1. ordered ZnS0.2Te0.8 (space group R3m), strained +3.38% in shear between [11-20] and [0001]: PET-MAD-S 1.6 (machine-learned potential) energy relative to the unstrained cell 2.209 meV/atom, shear stress 0.777 GPa
2. HfNb2Mo (space group P4/mmm), +1.5% shear strain between [001] and [100]: HSE06 calculated band gap 0.00 eV